DFT results

* molybdenite (molybdenum disulphide) (space group P6_3/mmc), W-O pair (W_Mo–O_S), 2H polytype, at the measured lattice, charge 0, atom: Mo with 1 O at 2.08 Å and 5 S at 2.39 to 2.41 Å, 2.1 Å from the defect: PBEsol ΔSCF on r2SCAN geometries (remark: such values missed their lab check, which had only other elements) Mo 3d binding energy shift with respect to the pristine bulk 0.21 eV